First-principles data

| Formula | Space group | Case | Functional | Result |
|---|---|---|---|---|
| orthorhombic Mn3Ru13 (2 1 1) | Amm2 | - | r²SCAN | surface energy per unit area 2.72 J m-2 |
| hexagonal BaZn(BO3)F (0001) | P-6 | - | r²SCAN | surface energy per unit area 0.69 J m-2 |
| rhombohedral HgGa4As4S | R3m | - | Boltzmann equation in r2SCAN | relative coherence contribution to the lattice thermal conductivity at room temperature (BTE, r2SCAN) 2.00 %; max-to-min anisotropy ratio of the phonon thermal conductivity at room temperature from r²SCAN BTE calculations 4.23; lowest principal lattice thermal conductivity at room temperature from the phonon Boltzmann equation with r2SCAN force constants 1.90 W/m-K; average phonon broadening relative to mode frequency at room temperature from the BTE with the r2SCAN functional 1.40 %; Tr(κ_L)/3 (r2SCAN, T = 300 K) 6 W/m-K |
| Pt2InTe3 | P-3m1 | - | r2SCAN+rVV10 | shear modulus 29 GPa; Young's modulus E 74 GPa |
| monoclinic Hf3C2O | C2/m | - | r²SCAN | shear modulus 161 GPa; Young's modulus E 391 GPa |
| Hg3Se2S | Cc | - | r2SCAN+rVV10 | total magnetic moment per atom 0.00 Bohr magnetons per atom |
| orthorhombic BaPt | Cmcm | - | r²SCAN | shear modulus 18 GPa; Young's modulus E 48 GPa |
| monoclinic LaVO4 | P2_1/c | temperature: 300 | r²SCAN | r2SCAN phonon thermal conductivity κ_ph in the direction of best heat conduction at room temperature 2.55 W/m-K; r2SCAN-BTE orientationally averaged lattice thermal conductivity at room temperature in the isotopically pure limit 2.21 W/m-K; τ_4ph⁻¹/τ_tot⁻¹ for heat-carrying modes (r2SCAN-BTE, T = 300 K) 8.4 %; thermal-conductivity-weighted median phonon mean free path at room temperature from r2SCAN BTE calculations 10.8 nm; κ_L along a at room temperature (BTE, r2SCAN) 1.94 W/m-K; b-axis lattice thermal conductivity at room temperature from the Boltzmann transport equation with r2SCAN 2.13 W/m-K |
| Rb2Ce3O6 | C2/m | - | r²SCAN | bulk elastic modulus 61 GPa |
| Sc5SbSe4 | C2/m | - | r²SCAN | ΔH_f -1.66 eV/atom |
| Fe2O(SO4)2 | C2/m | - | Meep, on r2SCAN+U with the gap of HSE06 | polarization extinction ratio (PER) of the wire grid at 248 nm 11.0 dB; wire-grid transmission for the passed polarisation at 248 nm 58 % |
| monoclinic HfZr4N | C2/c | - | anisotropic Eliashberg theory in r2SCAN | anisotropic Migdal–Eliashberg critical temperature T_c calculated with r²SCAN 0.2 K |
| tetragonal FeCo4Ni7 | P4/mmm | - | r²SCAN | total magnetic moment per atom 1.29 Bohr magnetons per atom |
| trigonal SbTe | P-3m1 | - | r2SCAN+rVV10 | volumetric mass density 6.39 g/cm^3; decomposition energy ΔE_d (compound minus competing phases) 2 meV atom⁻¹; cohesive energy E_c 2.76 eV/atom; N(E_F) 0.02 per eV per atom |
| tetragonal Mg4Te3Se | P-4m2 | - | Boltzmann equation in r2SCAN+rVV10 | relative coherence contribution to the lattice thermal conductivity at room temperature (BTE, r2SCAN) 0.72 %; maximum-to-minimum directional phonon thermal conductivity ratio at room temperature from vdW-corrected r²SCAN 1.24; lowest directional κ_L at room temperature (r2SCAN+vdW) 8.70 W/m-K; r2SCAN+vdW average phonon linewidth-to-frequency ratio at room temperature 0.8 %; average κ_L at room temperature (BTE, r2SCAN) 10.09 W/m-K |
| orthorhombic CuSnIrS4 | Imma | - | r2SCAN+rVV10 | volumetric mass density 6.42 g/cm^3; decomposition energy ΔE_d (compound minus competing phases) -53 meV atom⁻¹; cohesive energy E_c 4.49 eV/atom |